Within HSE06 on r2SCAN geometries, an O atom (bonded to 1 Ga and 2 Zn; 3.34 Å from the defect) (the lower in coupling of 2 such) at an O vacancy (charge 0; the missing O was bonded to 1 Ga and 3 Zn; nearest metals Zn at 1.5 Å, Zn at 1.6 Å, Zn at 1.9 Å, Ga at 1.9 Å and Zn at 3.7 Å) in amorphous Ga-Zn-O with Ga:Zn = 1:1 (remark: such values missed their lab check; a learned potential made the glass) is found to have a ¹⁷O quadrupolar coupling constant C_Q of 5.32 MHz. an extra Ru atom in amorphous WO3 (mean over cells' lowest sites) was studied in PBEsol on r2SCAN geometries (remark: not checked against measurements; a learned potential made the glass; charge or spin leaves the guest in some cells; this method may prefer other sites), where its charge-state transition level (2+/+) referenced to the VBM equals 2.15 eV. Within PBEsol on HSE06 geometries, C on Si's site next to Zr on Si's site in alpha-quartz SiO2 (P3221) (charge -1, spin 1/2, about C1 symmetry, nucleus: Si with 4 O at 1.60 to 1.62 Å, 2.54 Å from the atom with the most spin) (remark: a lower, rearranged state exists) is found to have a N↑ − N↓ in the atom's Voronoi cell of 0.004 electrons. Within r2SCAN+rVV10, the band of the antisymmetric deformation of CH3 bonded to N (4 modes per cell) at the reacting site after the step SiMe3(NMe2) → SiMe3* + NMe2* on bare Si(100), with buckled dimers (p(2×2)) (1.2 nm² cell) (remark: not checked against measurements; the product may have lower forms) is found to have an absolute IR intensity A per cell (E-field perpendicular to the surface) of 5.7 km/mol. XeF2 adsorbed on bare monoclinic HfO2(001) (coverage 0.95 per nm², intact) was studied in r2SCAN+rVV10 (remark: not checked against measurements; the surface is metastable, as it has a lower form; at best metastable, as a reacted form is lower in r2SCAN+rVV10), where its E_ads (negative for stable adsorption) equals -0.94 eV. Within ωB97X-D3(BJ), gaseous Co(Me-amd)(C2H5) (Me-amd: N,N'-dimethylacetamidinate) (remark: a ground state's spin is unsure) is found to have a total dipole moment of 3.47 D. The reaction Sr-O + NH3 → Sr-NH2 + H-O of one molecule with one Sr-O bond in amorphous SrTiO3 (at one 2.41 Å bond picked for a low transition state, with the attacked Sr bonded to 7 O, and the leaving O to 2 Ti and 1 Sr at angles of 106° and 159° to the bond, in the product) was studied in r2SCAN+rVV10 (remark: a learned potential made the glass; other bonds change too; the attacked bond doesn't fully break), where its Sr–O distance (attacked atom to leaving atom) equals 2.51 Å, its Sr–N_mol distance at the attacked Sr equals 2.89 Å, its distance between the attacking molecule's nitrogen and the transferring hydrogen equals 2.39 Å and its r(leaving O···transferred H) equals 1.01 Å. An F atom (bonded to Ta of the surface) of reacted CF3 (split into CF2 (on Ta) and F (on Ta)) on distorted cubic TaN(100) without adsorbates (coverage 0.65 per nm²) was studied in r2SCAN ΔSCF on r2SCAN+rVV10 geometries (remark: not checked against measurements; the thin slab distorts; the surface is metastable, as it has a lower form; the slab is probably too thin, so it may be 0.4 eV off; other products may be lower), where its ΔBE(F 1s) vs. F bonded to H in HF(g) (adsorbate-free surface work function Φ added) equals -6.77 eV, its F 1s BE shift, initial-state part (adsorbate-free surface WF added, reference: F bonded to H in gas-phase HF) equals -1.78 eV and its F 1s BE shift due to final-state effects, referenced to F bound to H in HF vapor (WF of the adsorbate-free surface added to the BE) equals -4.99 eV. Within transition-state theory on r2SCAN+rVV10, the Mo monomer on Al(111) with a quarter of the first-layer atoms replaced by Ag (remark: not checked against measurements; the adatom is metastable, as it's lower once it enters or rearranges the surface; functionals disagree on its spin; the added element's arrangement is assumed) is found to have a surface-diffusion hop rate per path, lowest-barrier direction, 25 °C of 290000 s⁻¹, a surface-diffusion hop rate per path, lowest-barrier direction, 100 °C of 7.9e+06 s⁻¹, a surface-diffusion hop rate per path, lowest-barrier direction, 250 °C of 3.4e+08 s⁻¹ and a surface-diffusion hop rate per path, lowest-barrier direction, 400 °C of 2.7e+09 s⁻¹. gaseous Fe(CO)3(py) (name: tricarbonyl(pyridine)iron) was studied in binary-encounter-Bethe (BEB) theory on G0W0 levels//ωB97X-D3(BJ) (remark: not checked against measurements), where its peak total electron-impact ionisation cross-section equals 27.0 Å² and its electron energy at the peak of the ionisation cross section equals 86 eV. Within ωB97M-V/SMD//B3LYP-D4, the first saddle point for oxidation of the Si-Ge bond of SiF3-Ge(GeH3)3, a cluster model of SiGe, by H2O2 in water (3 further explicit waters, etchant at 1 mol/L, multistep oxidation; at this point: Si-O forms and H transfer) is found to have a WBI of the Si–Ge bond to the leaving group of 0.86, a partial charge on the central Si from IAO population analysis of 1.69 e, an IAO charge q(Ge) of the leaving atom of -0.23 e and a bond order (Wiberg) of the nascent Si–O bond of 0.42. the reaction of adsorbed cyclo[CCCH2CHCCHCH2CH] with adsorbed O to adsorbed cyclo[CCCHCH2CHCCHCH] and OH on Pt(111) was studied in rev-vdW-DF2 (remark: not checked against measurements), where its energy change of the surface reaction, each species adsorbed on its own equals 0.14 eV. Within r2SCAN, an In atom (bonded to 5 O; 2.33 Å from the defect) at an O vacancy (charge +2; the missing O was bonded to 2 In and 1 Zn; nearest metals Zn at 2.3 Å, In at 2.3 Å, In at 2.8 Å, In at 3.1 Å and In at 3.2 Å) in amorphous multicomponent oxide with In, Ga and Zn cations in a mole ratio of 2:1:3 (remark: not checked against measurements; a learned potential made the glass; without the cell's charged background, about 0.2 eV higher per unit of positive charge; with the core hole its sign may differ) is found to have an initial-state In 1s core-level shift (CLS) from the mean In binding energy in the defect-free film of -0.13 eV and an initial-state indium 1s core-electron binding energy minus that of the same atom without the defect of 0.00 eV. An ordered monolayer of the phosphonic acid C11H23O3P (R-PO(OH)2 → RPO3H* + ½ H2, R = undec-10-enyl) on adsorbate-free Ni(111) surface (4.81 molecules per nm², 1 per cell) was studied in optB88-vdW on rev-vdW-DF2 geometries (remark: not checked against measurements; noisy by about 0.05 eV), where its substrate workfunction (WF) before SAM deposition equals 5.39 eV. Interstitial O (charge 0; 2.0 Å into the Si from the interface; nearest its centre are O at 0.0 Å, Si at 1.6 Å and Si at 1.6 Å) in a stack of SiO2 on Si(110) was studied in PBEsol on HSE06 geometries (remark: atoms' shifts narrowly missed their lab check; one small model of the interface), where its O 1s ΔBE due to the defect (initial state, single atom, r = 3.9 Å from the defect centre) equals 0.03 eV, its Si 2p ΔBE due to the defect (initial state, single atom, r = 4.0 Å from the defect centre) equals 0.03 eV and its O 1s ΔBE due to the defect (initial state, single atom, r = 4.0 Å from the defect centre) equals 0.05 eV. Within ωB97X-D3(BJ), the transition state of the gas-phase silylation IrCl(CO)3 + Si2Cl6 → Ir(SiCl3)(CO)3 + SiCl4 (singlet path, step 1 of 2) is found to have a Si–Cl distance (bond formed in the reaction) of 3.40 Å and a Mayer bond order of the new Si–Cl bond made by the reaction of 0.03. Within HISS, V_O + F near the Al2O3/GaN(0001) interface (1.1 Å into the amorphous Al2O3 from interface 1, the Ga face, (0001), of GaN against Al2O3) (remark: one site in one model; includes a wider rearrangement of the stack; a lower structure may be missing; not checked against measurements) is found to have a binding energy of F in the p-type limit (E_F at the GaN VBM, free-atom reference, positive if bound) of 3.61 eV and a BE w.r.t. free F atom (positive = bound, midgap E_F in GaN) of 5.63 eV. S substituted for the threefold-coordinated N of a dangling bond backed by three Ga, near the interface of SiO2 with the polar faces of GaN (1.1 Å into the GaN from interface 2, the N face, (000-1), of GaN against SiO2) was studied in HSE06 (remark: one site in one model), where its spin-only total magnetic moment of the supercell, charge state 0 equals 0.00 μB, its length of the shortest bond formed by the S atom, with Ga, charge state 0 equals 2.219 Å and its IAO-based partial atomic charge on S at total charge 0 equals -0.12 e. Within r2SCAN with semicore states, a Zn atom (bonded to 4 O at 1.90 to 2.04 Å) in amorphous In-Ga-Zn oxide (In:Ga:Zn = 2:1:2) (defect-free, quenched sample 5) (remark: such values missed their lab check; a learned potential made the glass) is found to have a ⁶⁷Zn quadrupole coupling constant (C_Q) of 31.1 MHz. gaseous Ge(OH)3 (name: trihydroxogermanium) was studied in binary-encounter-Bethe (BEB) theory on Hartree-Fock orbitals with an ωB97M-V threshold (remark: this method missed its lab check), where its peak total electron-impact ionisation cross-section equals 7.94 Å². the gas-phase dissociative electron attachment e⁻ + TiCl3(Me-amd) → TiCl3 + Me-amd⁻ (Me-amd: N,N'-dimethylacetamidinato) was studied in PBE0-D3(BJ)//ωB97X-D3(BJ) (remark: not checked against measurements), where its thermodynamic energy threshold E_thr at 0 K equals 1.89 eV. Within r2SCAN+rVV10, the reaction Ti-O + HCl → Ti-Cl + H-O of one molecule with one Ti-O bond in amorphous TiO2 (at one 2.08 Å bond picked for a low transition state and for a low product, with the attacked Ti bonded to 5 O, and the leaving O to 2 Ti at an angle of 143° to the bond, in the product) (remark: a learned potential made the glass; other bonds change too; the molecule falls apart with no barrier; the attacked bond doesn't fully break) is found to have an attacked-Ti Bader charge of 2.31 e, a net Bader charge on the departing O of -1.24 e, a Bader charge of the molecule-derived Cl of -0.65 e and an AIM charge on the hydrogen atom being transferred of 0.66 e. As on C's site next to N on C's site in C (Fd-3m) (charge +1, spin 1/2, about Cs symmetry, nucleus: C with 4 C at 1.53 to 1.54 Å, 3.71 Å from the atom with the most spin, mean of 2 alike) was studied in r2SCAN on HSE06 geometries, where its N↑ − N↓ in the atom's Voronoi cell equals 0.011 electrons. Within DD-r2SCAN, the (Ta_Hf–La_Hf) defect complex in HfZrO4 (#7) (an ordered alloy, in its lowest form at each charge) (remark: the spin is unsure; not checked against measurements) is found to have a lowest diagonal component of the elastic dipole tensor in its principal axes, for charge state -2 and a Fermi level at the valence band edge (positive if it swells the crystal) of 12.5 eV, an elastic dipole P_mid (intermediate eigenvalue, positive for outward expansion of the crystal), charge -2, E_F = VBM of 16.6 eV and a maximum eigenvalue of the elastic dipole tensor P_ij for q = -2 and E_F = E_VBM (positive = expansive) of 30.8 eV.